Task: estimate the r2SCAN+D3(BJ)-ATM result for intermetallic Ag<sub>5</sub>Pd<sub>3</sub> [C2/m, no. 12] (remark: doubtful: it includes the strain energy of another functional's geometry).
Answer: enthalpy of mixing ΔH<sub>mix</sub> with respect to pure P63/mmc silver and P63/mmc palladium -76.13 meV per atom